Calculated properties

InNa5S4 (space group P21/m) by r2SCAN+rVV10 -> V/N 22.7 Å^3/atom
MgHg2Cd2Te5 (space group R3m) by r2SCAN+rVV10 -> V/N 34.4 Å^3/atom
S6Sb3Y (space group P21/m) by r2SCAN, on the structure from r2SCAN+rVV10 -> high-frequency dielectric constant calculated with r2SCAN 11.41
CrB-type YCo (space group Cmcm) by r2SCAN+DMFT at 600 K with a fixed double counting, paramagnetic, from the conductivity under 0.5 eV -> ħω_p (DMFT, σ(ω) integrated from 0 to 0.5 eV) 3.40 eV
6H-strontium manganite (space group P63/mmc) by r2SCAN with the gap of HSE06, with independent particles -> k (film, λ = 248 nm) 1.65, thin-film refractive index (n) at λ = 248 nm 2.29
Al2S6Zn3 (space group R3), temperature: 300, grain: 1 by Boltzmann equation in r2SCAN -> mean κ_lat at T = 300 K obtained by solving the phonon Boltzmann equation with r2SCAN force constants 11.23 W/mK, minimum principal component of κph(300 K) from the BTE at the r²SCAN level 10.64 W/mK, κL anisotropy (max/min) at 300 K from the r²SCAN phonon BTE 1.08, r2SCAN Boltzmann-equation mean phonon linewidth relative to frequency at 300 K 1.22 %, fractional contribution of intermode tunnelling to κph at T = 300 K from the phonon Boltzmann equation in r2SCAN 1.11 %, direction-averaged κL (r2SCAN, phonon BTE, 300 K, grain size 1 nm) 0.493 W/mK
La2O5Sc2 (space group Imma) by r2SCAN (remark: only rough, in a semimetal) -> plasma frequency anisotropy ωp,mid/ωp,max along the principal axes 0.97
Sr4Ta2O9 (space group P-3c1) by Boltzmann equation in r2SCAN -> fractional contribution of intermode tunnelling to κph at T = 300 K from the phonon Boltzmann equation in r2SCAN 24.74 %, κL anisotropy (max/min) at 300 K from the r²SCAN phonon BTE 1.20, minimum principal component of κph(300 K) from the BTE at the r²SCAN level 1.70 W/mK, r2SCAN Boltzmann-equation mean phonon linewidth relative to frequency at 300 K 3.84 %, r²SCAN-calculated mean κph at 300 K 1.82 W/mK
lead orthogermanate (space group P42/mbc) by r2SCAN -> V/N 15.6 Å^3/atom
Sc5GeTe5 (space group C2/m) by r2SCAN+rVV10 -> spectral width of the transparent region above the lowest plasmon frequency 0.04 eV, spectral bandwidth of optical hyperbolicity 0.00 eV, chroma √(a*² + b*²) 1, CIELAB lightness 69, CIE a* -1, color coordinate b* -1
Sr2PBr (space group R-3m) by r2SCAN+rVV10 -> V/N 31.3 Å^3/atom
Cd2GeP4Sn (space group I-4) by r2SCANh -> net magnetization 0.00 μB per atom
Ga2SiTe (space group I-42d) by DD-RSH-CAM with spin-orbit coupling -> calculated DD-RSH-CAM minimum direct gap minus fundamental gap 0.11 eV
Cu2GeMgTe4 (space group I-42m) by r2SCAN+rVV10 -> ΔEf -0.31 eV/atom
As4CaRh6 (space group P-6m2) by r2SCAN -> avg. imaginary dielectric constant from band-to-band transitions (800–2500 nm) 26.3, average C_abs/V of a small sphere in water (λ = 700–1350 nm) 4.9 μm² per μm³, average C_abs/V of a small sphere in water (λ = 400–700 nm) 13.0 μm² per μm³
CrCsO7V2 (space group P2/c) by Boltzmann equation in r2SCAN+U -> coherence fraction κC/κL at 300 K (r2SCAN+U, BTE) 8.24 %, average phonon linewidth-to-frequency ratio at 300 K from the Boltzmann transport equation with r2SCAN+U 1.56 %